First-principles data

[HSE06 ΔSCF] structural model 3 of SiO2 on (001)-oriented Si, Si atom (bonded to 4 Si at 2.35 to 2.57 Å; 2.1 Å from the defect's centre; 7.7 Å into the Si from the interface) at a Si vacancy (charge -2; 8.8 Å into the Si from the interface) in a stack (remark: atoms' shifts narrowly missed their lab check; one small model of the interface; the carrier is trapped on other atoms nearby; the frozen core made Si's shifts 12% too large in test molecules): Si 2p core-level binding-energy shift ΔEB from the average peak position inside the pristine silicon = -0.90 eV
[HSE06 ΔSCF on r²SCAN geometries] diamond cubic Si (space group Fd-3m), interstitial Ge, charge 0, atom: Si with 4 Si at 2.34 to 2.48 Å and 1 Ge at 2.54 Å, bonded to the defect's own Si (remark: such values missed their lab check; one k-point can split like atoms by about 0.3 eV; the frozen core may make Si's shifts 10 to 20% too large): Si 2p core-level binding energy shift from the defect-free crystal = 0.32 eV
[HSE06 ΔSCF] nitrided SiO2 on the polar faces of 4H-SiC, Si atom (bonded to 1 N at 1.76 Å and 3 C at 1.87 to 1.91 Å; 0.7 Å into the 4H-SiC from the interface at the Si face (0001) of 4H-SiC) in a stack (remark: atoms' shifts narrowly missed their lab check; one small model of the interface; the frozen core made Si's shifts 12% too large in test molecules): Si 2p core-electron binding energy shift (ΔCEBE), with the 4H-SiC interior average set to zero = 0.36 eV